DFT results

DyRu2Si2 (space group I4/mmm, tetragonal) / r²SCAN (remark: 4f moments left out) / net magnetization: 0.0 μ_B/atom